oxygen interstitial (O_i) in amorphous In-Ga oxide with In:Ga = 3:1, charge -1, with O bonded to In at 2.08 Å, In at 2.09 Å, In at 2.16 Å, In at 2.24 Å by r2SCAN (remark: a learned potential made the glass) => atoms-in-molecules (AIM) charge on that oxygen atom -1.28 e
intermediate complex in the gas-phase protolytic reaction between TiBr4 and N2H4 forming Ti(NH2NH)Br3 and HBr, singlet, whose only reacting bonds are the old H-N and the new Ti-N by ωB97M-V//ωB97X-D3(BJ) (remark: not checked against measurements) => ΔH(298 K) relative to separated reactants -4.5 kJ/mol
AlPd (P2_13), stoichiometric crystal by PBEsol + transition-state theory with r2SCAN vibrations (remark: the same calculation in r2SCAN missed its lab check on diffusion in compounds) => local Arrhenius slope −kB ∂ln D/∂(1/T) at 300 °C for net-transport, non-tracer D of whole formula units 3.68 eV, lg(D/(cm²/s)) for net, non-tracer transport of entire formula units, T = 100 °C -49.5, lg(D/(cm²/s)) for net, non-tracer transport of entire formula units, T = 300 °C -32.2, lg(D/(cm²/s)) for net, non-tracer transport of entire formula units, T = 400 °C -27.4
α-aluminum oxide (R-3c), O_i-H_i associate, charge +1, atom: Al with 6 O at 1.76 to 2.29 Å, 2.1 Å from the defect by HSE06 ΔSCF on r2SCAN geometries (remark: such values missed their lab check, which had only other elements) => ΔEB(Al 2p) relative to the perfect crystal 0.73 eV
single Cu atom on free-standing graphene with a V_C monovacancy, 2% biaxial tensile strain, where it lands by r2SCAN+rVV10 => net atomic charge of Cu from Bader analysis 0.65 e, Hirshfeld atomic spin moment, Cu 0.84 μ_B, total magnetic moment 3 μ_B, minimum Cu–C separation 1.85 Å
isolated neutral As–Kr diatomic system, lowest electronic state found, head-on collision, by centre-of-mass energy by scalar-relativistic r2SCAN (remark: not checked against measurements) => distance of closest approach at 1000 eV 0.613 Å, distance of closest approach at 3000 eV 0.4272 Å
gas-phase electron-impact dissociative ionization e + WO3 → WO2⁺ + O + 2e by r2SCAN-D4//ωB97X-D3(BJ) (remark: not checked against measurements) => thermochemical reaction threshold ΔE(0 K) 15.06 eV
amorphous indium gallium oxide with an atomic In:Ga ratio of 1:5, Ga atom (bonded to 5 O; to 6 O without the defect; 3.44 Å from the defect) at interstitial H (charge -1; as H on metal; nearest metals Ga at 1.6 Å, Ga at 2.0 Å, Ga at 2.4 Å, In at 3.1 Å and Ga at 3.2 Å) by r2SCAN (remark: not checked against measurements; a learned potential made the glass; usually not the lowest form at this charge; without the cell's charged background, about 0.2 eV higher per unit of positive charge; with the core hole its sign may differ) => Ga 1s binding energy shift without final-state effects, relative to the Ga average in the defect-free film -0.13 eV, change in the atom's initial-state Ga 1s binding energy on introducing the defect 0.09 eV
diamond (carbon), diffusion of the Ga_C-Vac_C complex, path: the lowest for long-range travel, charge -2 by r2SCAN (remark: depends on the cell's size) => barrier height for migration 8.15 eV
amorphous In-Ga-Zn oxide (In:Ga:Zn = 2:1:1), Ga atom (bonded to 4 O at 1.80 to 1.93 Å) (the higher in coupling of 2 such), defect-free, quenched sample 5 by r2SCAN (remark: such values missed their lab check; a learned potential made the glass) => C_Q (e²qQ/h) of ⁷¹Ga 22.7 MHz, asymmetry parameter of the nuclear quadrupole interaction 0.61
(10-10) 180° domain wall in wurtzite Al0.750Y0.250N, the zigzag inversion boundary IDB*, one random arrangement of 216 sites by r2SCAN+rVV10 => average bond length of Al in the domain interior 1.922 Å, average bond length of Y in the domain interior 2.255 Å, average bond length of Al at the domain wall 1.912 Å, average bond length of Y at the domain wall 2.277 Å
HfO2 (amorphous), one N2 molecule by PBE0-D3(BJ) on r2SCAN+rVV10 geometries (remark: not checked against measurements; a learned potential made the glass; for the intact gas, which may also react with the glass) => binding energy at the deepest site in the host (free gas as zero, negative if bound, median across 5 cells) 1.51 eV
an isolated pair of neutral Ga atoms, lowest electronic state found, head-on collision, by centre-of-mass energy by scalar-relativistic CCSD(T) (remark: not checked against measurements) => distance of closest approach at 1 eV 1.854 Å, distance of closest approach at 3 eV 1.722 Å, distance of closest approach at 10 eV 1.501 Å, distance of closest approach at 30 eV 1.260 Å, distance of closest approach at 100 eV 1.004 Å, distance of closest approach at 300 eV 0.795 Å
amorphous MgAl2O4, reaction Mg-O + H2O → Mg-OH + H-O of one molecule with one Mg-O bond, at one 2.14 Å bond picked for a low product, with the attacked Mg bonded to 5 O, and the leaving O to 2 Al and 2 Mg at angles of 106°, 116° and 130° to the bond, in the product by r2SCAN+rVV10 (remark: a learned potential made the glass; other bonds change too) => r(Mg_attacked–O_leaving) 3.46 Å, separation between the Mg under attack and the incoming molecule's O 2.06 Å, r(O_mol···H_transferred) 3.06 Å, interatomic distance between the departing O and the migrating H 0.98 Å
the first transition state in the aqueous cleavage of the Si-N bond of Si(NH2)2F-NHSiH3 (a cluster model of silicon nitride) by water, 2 further explicit waters, in pure water, associative path; at this point: Si-O forms by B3LYP-D4/C-PCM => silicon–nitrogen separation along the bond to the leaving group 1.721 Å, absolute value of the imaginary frequency 81 cm-1, Si-O distance (forming bond) 2.455 Å, ∠(incoming group···central atom–leaving group) 81 degrees
an adlayer of NH2 on Si-terminated HfSi(210) (axes b < c < a), 1.07 nm² cell by rev-vdW-DF2 (remark: not checked against measurements; the surface itself rearranges) => ΔEf per adsorbate at 9.4 nm^-2 vs. NH3(g) and H2(g), mean -0.58 eV
TlAu5K3 (Imma), r2SCAN structure, axes a < c < b by HSE06 + Boltzmann transport with a constant relaxation time (remark: the same calculation in r2SCAN missed its lab check on Hall coefficients for a constant mean free path) => initial slope dρ_H/dB of the ordinary Hall resistivity for B ∥ a at 295 K (negative if electron-like) -20.4 ×10⁻¹⁰ m³/C, low-field ordinary Hall constant at 295 K for a field applied along the b direction (positive if hole-like) -8.27 ×10⁻¹⁰ m³/C, ordinary part of the weak-field Hall coefficient at 295 K for H//c (RH < 0 if electron-like) -1.89 ×10⁻¹⁰ m³/C, orientation-averaged normal Hall coefficient at 295 K (low field, negative for n-type conduction) -10.2 ×10⁻¹⁰ m³/C
F-terminated bixbyite In2O3(111) (10.1 F nm⁻²), etch step *InF4 + *O + HF(g) + HF(g) → *InF4-F + *O-H + HF(g) (HF splitting its H-F bond over InF4 and O, with a second HF as the proton's relay), 1.78 nm² cell by rev-vdW-DF2//r2SCAN+rVV10 (remark: not checked against measurements; a barrierless path may exist; a higher saddle may lie on the way; the saddle covers only a later part of the step; the saddle covers only part of the step; the saddle may be that of another motion; the surface has many forms, and lower ones may exist) => Ea,rev (from the adsorbed products) 0.36 eV
Ga2NiY (Cmcm), r2SCAN structure, axes a < c < b by r2SCAN + Boltzmann transport with a constant mean free path (remark: this method missed its lab check; so anisotropic that a polycrystal's value can lie far from the mean) => single-band carrier concentration at 295 K from the absolute value of the mean RH 2.55 ×10²² cm⁻³, Hall mobility μH at 295 K per nanometer of mean free path 1.39 cm²/Vs
tetragonal BaTiO3 (P4mm), interstitial Mo by HSE06 (remark: the perfect host is probably unstable at 0 K; a lower state may be missing; less sure for a partly filled d or f shell; the host's gap is unsure; this method missed its lab check) => E(5+/4+) - E_VBM 1.81 eV, E_CBM - E(5+/4+) 1.55 eV, E(4+/3+) - E_VBM 2.14 eV, E_CBM - E(4+/3+) 1.22 eV, E(3+/2+) - E_VBM 2.47 eV, E_CBM - E(3+/2+) 0.90 eV
ZrO2 (polar orthorhombic, No. 29) doped with Y and Ta on 3.12% and 3.12% of the cation sites respectively, stress-free, one quasi-random Zr30YTaO64 cell, single domain, axis 1 the long one and 3 along the polarization as counted from fluorite by LDA (remark: not checked against measurements) => piezoelectric charge coefficient (d33) -3.6 pm/V, piezoelectric charge coefficient (d31) -0.9 pm/V, piezoelectric charge coefficient (d32) -2.8 pm/V, piezoelectric charge coefficient (d15) -2.0 pm/V, piezoelectric charge coefficient (d24) 9.1 pm/V, d33,f of a substrate-clamped film along the c axis -4.87 pm/V
gaseous GeCl2(NEt2)⁻, singlet, anion of: dichloro(diethylamido)germanium by ωB97X-D3(BJ) => ZPE correction 3.837 eV
wurtzite ZnO (P63mc), Cu on Zn's site next to F on O's site, charge +1, spin 1/2, about Cs symmetry, nucleus: O with 4 Zn at 1.97 to 1.98 Å, 5.05 Å from the atom with the most spin by DD-PBE0 on HSE06 geometries => Fermi contact hyperfine coupling a_iso of ¹⁷O -1.38 MHz, electron–nuclear dipolar coupling constant T for ¹⁷O (A∥ = A_iso + 2T) -0.69 MHz, quadrupolar coupling constant χ of oxygen-17 -0.41 MHz, spin-up minus spin-down electron count in the atom's Voronoi cell 0.003 electrons
AlN:B (4.17 cat%), layered hexagonal structure with the layers fixed flat, clamped to the wurtzite phase's (0001) plane at +2% biaxial strain, one quasi-random Al46B2N48 cell by r2SCAN+rVV10 (remark: the same calculation in HSE06 missed its lab check) => calculated energy gap (counting any defect levels) 3.92 eV
a free-standing (001) film of 6 cation layers cut from brookite (Pbca) TiO2, indexed on a 9.2 × 5.4 × 5.1 Å cell, with 2 HF taken up on each face per 50 Å² cell by r2SCAN+rVV10 (remark: not checked against measurements; sensitive to the arrangement of H) => size of the vacuum-level shift from one face to the other 0.00 eV, change in ionization potential relative to the bare film (from the bulk VBM, averaged over both surfaces) 0.53 eV
zincblende Si0.5Ge0.5, Hg_Si, an ordered alloy, in its lowest form at each charge by DD-r2SCAN (remark: the spin is unsure; not checked against measurements) => E(0/1-) - E_VBM 0.34 eV, linear pressure coefficient of ε(0/-1) − E_VBM -1 meV/GPa, pressure coefficient of EC − ε(0/-1) -16 meV/GPa
(0001) LaF3, reaction La* + 3 F* + PMe3(g) → La vacancy + LaF3(PMe3)(g) at a top La atom (originally bonded to 9 F), 1.33 nm² cell by ωB97M-V//r2SCAN+rVV10 (remark: not checked against measurements) => overall energy of reaction per atom etched 5.63 eV
gas-phase electron-impact dissociative ionization e + PtCl(CO) → Pt(CO)⁺ + Cl + 2e by ωB97M-V//ωB97X-D3(BJ) (remark: not checked against measurements) => thermochemical reaction threshold ΔE(0 K) 12.19 eV
otherwise H-passivated (110) surface of Si, band of the antisymmetric Si-H stretch of SiH3 bonded to Ge (one mode per cell) at the reacting site before the step SiH3* → SiH* + H2(g) (at two bonded surface atoms (Ge-SiH3 and Ge-H)), 1.3 nm² cell by r2SCAN+rVV10 => mean length of the bonds involved in the stretch 1.486 Å, axial component of the bond's Cartesian interatomic force constant 16.5 eV/Å²
wurtzite CoO(0001) with 5.7 bridging OH per nm² (a model of cobalt's native oxide) versus amorphous SiO2 with 4.1 OH per nm², initial uptake of tricarbonyl(trimethylenemethane)ruthenium after the inhibitor acetylacetone (enol) (100 Pa; a layer with a one-molecule gap in each cell wherever it stays), precursor at 10 Pa by transition-state theory on HSE06-D3(BJ)//r2SCAN+rVV10 (no better than guessing on published processes) (remark: r2SCAN+rVV10 missed its lab check on sticking probabilities; first steps on ideal surfaces, not a film's selectivity; one patch of a glass that a learned potential made; the limits are for a further step that takes 1 s or no time; the reference surface relaxed to a lower form; the slab has a lower form; this approach missed its lab check on selectivity; uptake on oxidised Co may be too high) => lower limit of log10 of the uptake rate on oxidised Co over that on SiO2 at 250 °C -1.9, lower limit of log10 of the uptake rate on oxidised Co over that on SiO2 at 350 °C -0.9, log10 of the oxidized-Co/SiO2 uptake rate ratio, upper limit, at 250 °C 0.4, log10 of the oxidized-Co/SiO2 uptake rate ratio, upper limit, at 350 °C 3.1
gaseous ZrCl(OMe)3, name: chlorotrimethoxozirconium by binary-encounter-Bethe (BEB) theory on Hartree-Fock orbitals with an ωB97M-V threshold (remark: not checked against measurements; Hartree-Fock's electronic state may differ from DFT's) => peak electron-impact total ionization cross section (TICS) 19.7 Å², position of the maximum in the electron ionisation cross-section 82 eV
cyclo[C(CC)CCH(O)CCHCH] adsorbed on Mo(111) by RPBE//rev-vdW-DF2 (remark: the same calculation in rev-vdW-DF2 missed its lab check) => formation energy w.r.t. CH4(g) + H2O(g) + H2(g) 10.77 eV